DFT results

rev-vdW-DF2 predicts that adsorbed C2H6 on Al-terminated NiAl(100) (remark: this method missed its lab check on binding energies) has a harmonic ΔG_ads at 200 °C, 10 Pa of 0.72 eV, a harmonic ΔG_ads at 300 °C, 10 Pa of 0.90 eV and a harmonic ΔG_ads at 400 °C, 10 Pa of 1.07 eV.